Simulation summary

epsilon-FeSi-type nickel monosilicide (001), 11.3 Å film
functional: AM05
surface energy: 1.25 J/m2

magnesium sulphide (10-10) [P63mc], 7.0 Å film
functional: DFT (PBEsol)
remark: doubtful: it includes the strain energy of another functional's geometry
surface energy: 0.62 J/m2

CoPt [Pmma], (001) surface, 13.7 Å film
functional: DFT (PBEsol)
surface energy: 2.12 J/m2

TaAg (001) [P4/nmm], 6.0 Å film
functional: WC
remark: doubtful: it includes the strain energy of another functional's geometry
surface energy: 4.25 J/m2

CaCuP [P63/mmc], (11-20) surface, 4.0 Å film
functional: optB88-vdW
remark: doubtful: it includes the strain energy of another functional's geometry
surface energy: 1.30 J/m2

HfGeTe4 (110) [Cmc21], 7.7 Å film
functional: DFT (PBEsol)
surface energy: 0.62 J/m2

delta-Ni3Sb (100), 4.2 Å film
functional: PET-OMat-S (machine-learned potential)
surface energy: 1.16 J/m2

PtNiGeSi (100) [Pmn21], 3.5 Å film
functional: MACE-MPA-0 (machine-learned potential)
surface energy: 1.08 J/m2

tetragonal tungsten silicide (001) [I4/mmm], 7.9 Å film
functional: DFT (PBEsol)
remark: doubtful: it includes the strain energy of another functional's geometry
surface energy: 2.74 J/m2

SrBi3 (111) [Pm-3m], 14.4 Å film
functional: SevenNet-0 (machine-learned potential)
surface energy: 0.21 J/m2

scheelite-type NaO4I [I41/a], (001) surface, 8.8 Å film
functional: r2SCAN meta-GGA
surface energy: 0.25 J/m2

WCo (11-20) [P-6m2], 5.4 Å film
functional: DFT (PBEsol)
surface energy: 2.97 J/m2